Computed values

With r2SCAN, we obtain for rhombohedral Hf3VFe8 (No. 160) a resistivity times mean free path along worst axis of 19.8 ×10⁻¹⁶ Ω m² and a spin polarisation of current of 52 %.